Computed values

Formula & Case & Functional & Remark & Result \\
\hline
α-In$_{2}$Se$_{3}$-type monolayer of In$_{2}$SeTe$_{2}$ (Se-In-Te-In-Te from the bottom) & the polar form is the one with its fourfold metal below, in the reversed form with its fourfold metal above, on the polar form's lattice & r2SCAN+rVV10 & not checked against measurements & energy relative to the polar form 13.30 meV per 5-atom cell; electric potential of the vacuum above relative to the vacuum below 1.357 V \\
monolayer Al$_{2}$S$_{2}$Se in the α-In$_{2}$Se$_{3}$ structure with atomic sequence S–Al–S–Al–Se from bottom to top & the polar form is the one with its fourfold metal below, in a form with sixfold metals and the middle anion centred (AbCaB), on the polar form's lattice & r2SCAN+rVV10 & not checked against measurements & energy relative to the polar form 379.06 meV per 5-atom cell \\
α-In$_{2}$Se$_{3}$-type Ga$_{2}$Te$_{3}$ monolayer & in a form that is polar, but stacked as AbBaC, on the polar form's lattice & r2SCAN & not checked against measurements; the gap closes away from the polar form, so it's sensitive to the k-mesh; the polar form is unstable & energy relative to the polar form 12.03 meV per 5-atom cell \\
an α-In2Se3-type monolayer of In2S3 & at +1% biaxial strain, in a form with sixfold metals and the middle anion off-centre, on the polar form's lattice & r2SCAN+rVV10 & not checked against measurements & energy relative to the polar form 2.90 meV per 5-atom cell \\
α-In$_{2}$Se$_{3}$-type Al$_{2}$Se$_{3}$ monolayer & in a form that is polar, but stacked as AbBaC, on its own relaxed lattice & r2SCAN & not checked against measurements & energy relative to the polar form 0.02 meV per 5-atom cell \\
α-In$_{2}$Se$_{3}$-type monolayer of Ga$_{2}$SeTe$_{2}$ (Se-Ga-Te-Ga-Te from the bottom) & the polar form is the one with its fourfold metal below, in a form that is polar, but stacked as AbBaC, on the polar form's lattice & r2SCAN & not checked against measurements; rough, as the gap is nearly or fully closed; the gap closes away from the polar form, so it's sensitive to the k-mesh; the polar form is unstable & energy relative to the polar form 0.45 meV per 5-atom cell \\
α-In$_{2}$Se$_{3}$-type monolayer of AlGaS$_{2}$Se with S-Al-Se-Ga-S stacking from the bottom & the polar form is the one with its fourfold metal below, in a form with the polarity reversed, on its own relaxed lattice & PBEsol & not checked against measurements & energy relative to the polar form -401.21 meV per 5-atom cell \\
an α-In2Se3-type monolayer of Ga2SSe2 (Se-Ga-S-Ga-Se from the bottom) & in a form with sixfold metals and the middle anion centred (AbCaB), on its own relaxed lattice & r2SCAN+rVV10 & not checked against measurements & energy relative to the polar form 552.87 meV per 5-atom cell \\
monolayer Ga$_{2}$S$_{2}$Se in the α-In$_{2}$Se$_{3}$ structure with atomic sequence S–Ga–S–Ga–Se from bottom to top & the polar form is the one with its fourfold metal below, lowest form kept from a search in a 1×1 cell, on the polar form's lattice, space group Cm & r2SCAN+rVV10 & not checked against measurements; only roughly relaxed, and may have returned to the polar or another known form & energy relative to the polar form 0.00 meV per 5-atom cell; magnitude of the dipole potential step across it 1.29 V; distance between the top and bottom atomic planes 6.00 angstrom \\
single-layer α-In$_{2}$Se$_{3}$-structured Ga$_{2}$Se$_{2}$Te with atomic planes Se/Ga/Te/Ga/Se from the bottom up & in a form with both metals fourfold, on the polar form's lattice & LDA & not checked against measurements; rough, as the gap is nearly or fully closed; the gap closes away from the polar form, so it's sensitive to the k-mesh; the polar form is unstable & energy relative to the polar form -51.46 meV per 5-atom cell \\
monolayer GaInS$_{3}$ in the α-In$_{2}$Se$_{3}$ structure with atomic sequence S–Ga–S–In–S from bottom to top & the polar form is the one with its fourfold metal below, in a form that is polar, but stacked as AbBaC, on its own relaxed lattice & PBEsol & not checked against measurements & energy relative to the polar form 4.08 meV per 5-atom cell \\
an α-In2Se3-type monolayer of AlInSSe2 (Se-Al-S-In-Se from the bottom) & the polar form is the one with its fourfold metal below, in a form with the polarity reversed, on its own relaxed lattice & PBEsol & not checked against measurements & energy relative to the polar form 139.92 meV per 5-atom cell \\